Simulation summary

second transition state in the aqueous cleavage of the Hf-N bond of Hf(OH)3-NHHf(OH)3 (a cluster model of the oxidised surface of a nitride of Hf) by HF2⁻, 3 further explicit waters, etchant at 1 mol/L, a path on which the metal first binds the new group; at this point: Hf-F forms by ωB97M-V/SMD//B3LYP-D4 => Wiberg bond index of the Hf–N bond to the leaving group 0.45, IAO net charge q(Hf) of the central atom 1.73 e, partial charge on the leaving nitrogen from intrinsic atomic orbital analysis -0.99 e, forming-bond Hf–F Wiberg index 0.13
4H-carborundum, Ni atom occupying a Si lattice site, 4H polytype, hexagonal silicon site, q = -2, 2 unpaired spins, without phonon-carrier scattering, defect density 1e20 cm⁻³, orientation-averaged by r2SCAN + T-matrix and Boltzmann transport (remark: this method missed its lab check on dopants that give free carriers; leaves out scattering by the defect's spin or reorientation) => lattice thermal conductivity at 300 K with defect scattering from the mass difference only 271 W m-1 K-1
interstitial hydrogen in amorphous indium hafnium oxide (In:Hf = 5:1), model 4 (155 atoms/cell) by HSE06 (relaxed in HSE06) (remark: a learned potential made the glass; not checked against measurements; the RPA puts such levels lower in energy) => level depth EC − ε(+1/-1) with each charge at its own most stable site (charge -1 limited to the hydride form) -0.94 eV, trap depth below EC of the (+1/-1) level, with the energetically preferred site taken for each charge -0.18 eV
Ag adatom on graphene, biaxial tensile strain ε = 3%, single-adatom limit by rev-vdW-DF2 (remark: the same calculation in r2SCAN+rVV10 missed its lab check on barriers) => minimum activation energy for surface diffusion by hopping 0.002 eV